DFT results

We ran r2SCAN+U on NaBaVO4 (P3m1) and found that its density is 4.26 g/cm³ and its energy above competing phases is 21 meV/atom.
When RbCaAs (F-43m, #216) is calculated with r2SCAN+rVV10, the density is 3.58 g/cm³, the energy above competing phases is 433 meV/atom and the cohesive energy is 2.65 eV/atom.
We ran r2SCAN on K3CuTe2O9 (Cmcm, #63) and found that its density is 4.86 g/cm³, its energy above competing phases is 89 meV/atom, its cohesive energy is 3.68 eV/atom and its states at Fermi level is 0.30 per eV per atom.
We ran r2SCAN on TlGaSe2 (I4/mcm) and found that its density is 6.72 g/cm³, its energy above competing phases is 13 meV/atom and its cohesive energy is 3.18 eV/atom. Measurements on it find a density of 6.72 g/cm³ (TlSe type, high-pressure form II, directly measured density).